Compound  Case  Method  Remark  Result
low-density a-InGaZnO4 model with ρ = 5.53 g·cm⁻³  O atom (bonded to 2 In, 1 Ga and 1 Zn at 2.03 to 2.18 Å), defect-free, quenched sample 1  DFT (r2SCAN)  such values missed their lab check; a learned potential made the glass  C_Q (e²qQ/h) of ¹⁷O -2.30 MHz; asymmetry parameter of the nuclear quadrupole interaction 0.79
amorphous InZnO_x (In/Zn = 1/3)  O atom (bonded to 2 In and 2 Zn; 3.26 Å from the defect) at an O vacancy (charge +2; the missing O was bonded to 1 In and 3 Zn; nearest metals Zn at 2.0 Å, Zn at 2.3 Å, In at 2.6 Å, Zn at 2.7 Å and Zn at 3.3 Å)  DFT (r2SCAN)  such values missed their lab check; a learned potential made the glass; the sign means little, as η is near 1  C_Q (e²qQ/h) of ¹⁷O 3.70 MHz; asymmetry parameter of the nuclear quadrupole interaction 0.91
amorphous In-Ga-Zn oxide (In:Ga:Zn = 3:1:1)  O atom (bonded to 3 In; to 3 In and 1 Ga without the defect; 1.75 Å from the defect) at interstitial H (charge -1; as a hydroxyl; nearest metals Ga at 2.5 Å, In at 2.7 Å, In at 3.0 Å, In at 3.0 Å and In at 3.3 Å)  DFT (r2SCAN)  such values missed their lab check; a learned potential made the glass; it may ionize in a larger cell; metals trap two of the electrons, and in HSE06 such forms are almost never as stable as charge +1; includes a lasting rearrangement of the glass  C_Q (e²qQ/h) of ¹⁷O 3.33 MHz; asymmetry parameter of the nuclear quadrupole interaction 0.17
amorphous InGaZnO_x (In/Ga/Zn molar ratio 3/1/2)  O atom (bonded to 3 In; to 4 In without the defect; 2.20 Å from the defect) at an O vacancy (charge 0; the missing O was bonded to 3 In and 1 Zn; nearest metals Zn at 1.6 Å, In at 1.9 Å, In at 2.5 Å, In at 2.9 Å and In at 3.1 Å)  DFT (r2SCAN)  such values missed their lab check; a learned potential made the glass; it may ionize in a larger cell  C_Q (e²qQ/h) of ¹⁷O 4.51 MHz; asymmetry parameter of the nuclear quadrupole interaction 0.77
amorphous GaZnO_x (Ga/Zn = 1/2)  O atom (bonded to 4 Zn; 3.17 Å from the defect) at interstitial H (charge +1; as a hydroxyl; nearest metals Zn at 2.3 Å, Ga at 2.4 Å, Ga at 2.8 Å, Zn at 3.0 Å and Zn at 3.1 Å)  LAK on r2SCAN geometries  such values missed their lab check; a learned potential made the glass; includes a lasting rearrangement of the glass  C_Q (e²qQ/h) of ¹⁷O -1.42 MHz
amorphous InZnO_x (In/Zn = 1/1)  O atom (bonded to 2 In and 2 Zn at 1.94 to 2.36 Å), defect-free, quenched sample 4  HSE06 on r2SCAN geometries  such values missed their lab check; a learned potential made the glass  C_Q (e²qQ/h) of ¹⁷O -1.80 MHz
a-In2O3  O atom (bonded to 4 In; 3.67 Å from the defect) at an O vacancy (charge +2; the missing O was bonded to 3 In; nearest metals In at 2.5 Å, In at 2.7 Å, In at 2.8 Å, In at 2.9 Å and In at 3.6 Å)  LAK on r2SCAN geometries  such values missed their lab check; a learned potential made the glass  C_Q (e²qQ/h) of ¹⁷O 1.42 MHz
amorphous InGaZnO_x (In/Ga/Zn molar ratio 2/1/1)  O atom (bonded to 1 In, 2 Ga and 1 Zn; 2.75 Å from the defect) at an O vacancy (charge 0; the missing O was bonded to 2 In and 1 Ga; nearest metals Ga at 1.6 Å, In at 1.9 Å, In at 2.6 Å, Zn at 2.7 Å and Zn at 2.9 Å)  LAK on r2SCAN geometries  such values missed their lab check; a learned potential made the glass  C_Q (e²qQ/h) of ¹⁷O -3.00 MHz